DFT results

Compound  Symmetry  Case  Functional  Remark  Ionization potential [eV]  lab value
Li₂Er₂B₂TeO₁₀  P2₁/c, no. 14  (100) slab  DFT (r2SCAN)  4f levels left out  6.48  -
Al(SO₄)F  P1̄, no. 2  (010) slab  r2SCAN+rVV10  -  9.38  -
BaNi₂F₆  P3̄1m, no. 162  (101̄1) slab  r2SCAN+U  -  7.10  -
Mg2SiSe4  Pnma  (100) surface  r2SCAN+rVV10  -  6.30  -
SnGeO4  Cmmm  (010) surface  r2SCAN+rVV10  -  7.62  -
BaCdAsF  P4/nmm, no. 129  (102) slab  r2SCAN+rVV10  -  3.51  -
Y₂MnO₄(AsO₄)  I4̄m2, no. 119  (100) slab  DFT (r2SCAN)  -  6.49  -
NaInSe₂  R3̄m, no. 166  (101̄4) slab  DFT (r2SCAN)  -  5.42  -
3C-SiC  -  (110) slab  r2SCAN+rVV10  -  5.70  SiC (cubic, F-43m): ionisation energy 7 eV (photoemission threshold)
CsAuP  Cmce, no. 64  (010) slab  r2SCAN+rVV10  -  2.35  -
ScP₅O₁₄  Pnma, no. 62  (001) slab  DFT (r2SCAN)  -  7.87  -
beta-SeO₂  Pmc2₁, no. 26  (110) slab  r2SCAN+rVV10  -  7.78  -
Cd₄TeS₃  I4̄2m, no. 121  (102) slab  r2SCAN+rVV10  -  5.99  -
BaCu2O2  I41/amd  (100) surface  r2SCAN+U  -  3.81  -
CuBeGaSe₃  Cm, no. 8  (010) slab  DFT (r2SCAN)  -  5.35  -
Ca₂PbSi₃O₉  P1̄, no. 2  (001) slab  DFT (r2SCAN)  -  6.65  -
Ca2Mn3O8  C2/m  (31-1) surface  r2SCAN+U  -  5.88  -
CdAlSbS  Pca2₁, no. 29  (010) slab  DFT (r2SCAN)  -  5.09  -
2H-CuAlO₂  P6₃/mmc, no. 194  (101̄0) slab  DFT (r2SCAN)  -  4.81  -
AgInS₂  Pna2₁, no. 33  (010) slab  r2SCAN+rVV10  -  6.03  -
Ruddlesden-Popper Ba₂ZrO₄  I4/mmm, no. 139  (001) slab  DFT (r2SCAN)  -  3.90  -
cubic BaTiO3  Pm-3m  (211) surface  DFT (r2SCAN)  -  6.16  -
orthorhombic YMnO₃  -  (100) slab  DFT (r2SCAN)  -  4.72  -
MgCdZn2Te4  I-42m  (102) surface  DFT (r2SCAN)  -  5.62  -